DFT results

## amorphous InGaZnO4 (cooled at 3 K/ps), O atom (neighbours Zn at 1.92 Å (which has 4 O), In at 2.06 Å (6 O), In at 2.16 Å (6 O); 2.36 Å from the defect) at interstitial H (charge 0; as H on metal; nearest metals Zn at 1.7 Å, Ga at 2.1 Å, Ga at 2.6 Å, In at 2.9 Å and In at 3.3 Å)
r2SCAN results
remark: a learned potential made the glass; the structure isn't a minimum in HSE06; this form is never the stable one in HSE06
net s spin on the atom (in its PAW sphere): 0.006 electrons
net p spin on the atom (in its PAW sphere): 0.133 electrons

## amorphous Ga2O3 (a-Ga2O3), Ga atom (neighbours O at 1.83, 1.90, 2.00 and 2.03 Å; nearest metal Ga at 2.74 Å; 1.71 Å from the defect) at an O vacancy (charge +1; the missing O was bonded to 3 Ga; nearest metals Ga at 1.7 Å, Ga at 1.7 Å, Ga at 1.8 Å, Ga at 3.7 Å and Ga at 3.7 Å)
r2SCAN results
remark: a learned potential made the glass; this form is never the stable one in HSE06
net s spin on the atom (in its PAW sphere): 0.057 electrons
net p spin on the atom (in its PAW sphere): 0.051 electrons
net d spin on the atom (in its PAW sphere): 0.014 electrons